DFT (r2SCAN) gives molybdenum interstitial in amorphous Al₂O₃ (Fermi level at mid-gap) (remark: not checked against measurements; a learned potential made the glass; a higher charge may be more stable) a charge state with the lowest formation energy of 3 e.

DFT (r2SCAN) gives yttrium interstitial in amorphous SiO₂ (Fermi level at mid-gap) (remark: not checked against measurements; a learned potential made the glass) a charge state with the lowest formation energy of 1 e.

PBEsol on r2SCAN geometries gives an extra Ge atom in FSG dielectric (SiOF) (7% F) (Fermi level at mid-gap) (remark: not checked against measurements; the glass is a bond-switching model; no lower charge was tried) a charge state with the lowest formation energy of 0.00 e.

r2SCAN+rVV10 on r2SCAN geometries predicts that Li dissolved interstitially in amorphous silicon nitride SiN:H with 20% H (Fermi level at mid-gap) (remark: not checked against measurements; the glass is a bond-switching model) has a charge state with the lowest formation energy of 1 e.